Computed values

Within HSE06 hybrid DFT, orthorhombic TiCo [Pnma] is found to have a density of electronic states g(E) within roughly 0.2 eV on either side of the Fermi level of 0.621 states/eV per atom.

Within r2SCAN meta-GGA, tetragonal Fe12CoNiPt2 [I4/mmm] is found to have a net magnetic moment μ of 2.39 Bohr magnetons per atom.

The (11-20) surface of Ba2CdZnO2S2 [P3m1] (4.1 Å film) was studied in HSE06 hybrid DFT, where its ⟨d_NN⟩ equals 2.156 Å, its z_max − z_min of the slab's atomic positions equals 2.246 Å and its smallest interatomic separation equals 1.834 Å.

A sheet of Nb3TeCl7 [P-3m1] (1 layer) was studied in DFT-LDA (remark: doubtful), where its electron affinity (EA) equals 4.91 eV.